Simulation summary

[DD-r²SCAN] HfZrO4 (space group Pc), (V_O + V_O) complex, on the O site with 2 Hf + 2 Zr neighbours at a mean 2.19 Å and the O site with 2 Hf + 2 Zr neighbours at a mean 2.19 Å, net spin 0 μB at charge 0 and 1 μB at charge -1, in a metastable form at charge 0 (remark: one charge is never the lowest (negative U); such values missed their lab check): vertical photoluminescence energy for electron capture at charge 0 = 0.30 eV, E_abs for electron photoemission to the conduction band from q = -1 (vertical) = 1.75 eV